Cs2RuCl5Br (space group I4mm), +1.5% uniaxial strain along [100]
functional: AM05
electronic density of states near the Fermi level (within about 0.2 eV): 0.772 states/eV per atom
spin polarization P close to the Fermi level: -99.99 %
largest local magnetic moment (spin contribution): 1.413 μB

K2NiF4-type Ca2GeO4, +1% uniaxial strain along [110]
functional: PBEsol
E(ε) − E(0): 0.747 meV atom⁻¹
uniaxial stress σ (positive in tension): 2.052 GPa